DFT results

rev-vdW-DF2 predicts that IrCl(CO)3(ads) on Al-precovered Ir(111) with an Al areal density of 11.6 × 10^14 cm⁻² (1.03 nm² cell) (remark: this method missed its lab check on clean surfaces; the surface itself rearranges; an adsorbed state may be short-lived; it may split as it lands; the search may have missed a lower arrangement of the layer) has a ΔE_ads (negative for stable adsorption) of -1.98 eV and an adsorption energy difference from the bare surface (positive if weaker) of 1.35 eV. rev-vdW-DF2 predicts that AlH3(N(CH3)3) adsorbed on Ru(0001) precovered with 3.1 Me-amd per nm² (1.59 nm² cell, Me-amd: N,N'-dimethylacetamidinate) (remark: this method missed its lab check on clean surfaces) has a ΔE_ads (negative for stable adsorption) of -2.24 eV. rev-vdW-DF2 predicts that AlH3(N(CH3)3) adsorbed on Mo(110) precovered with 2.3 (Cp) per nm² (1.75 nm² cell) (remark: this method missed its lab check on clean surfaces; it may split as it lands) has a ΔE_ads (negative for stable adsorption) of -3.27 eV. r2SCAN+rVV10 gives Pt(MeCp)Me3 adsorbed on chlorinated rutile TiO2(110), with 2.6 terminal Cl and 2.6 bridging Cl per nm² (coverage 0.87 per nm², intact) (remark: not checked against measurements; depends on the slab's thickness) a binding energy to the surface (negative if bound) of -1.04 eV. optB88-vdW//rev-vdW-DF2 gives Si2H6 adsorbed on Rh(111) precovered with 11.9 F per nm² (1.01 nm² cell) (remark: the same calculation in rev-vdW-DF2 missed its lab check on clean surfaces; an adsorbed state may be short-lived; it may split as it lands) a ΔE_ads (negative for stable adsorption) of -0.92 eV.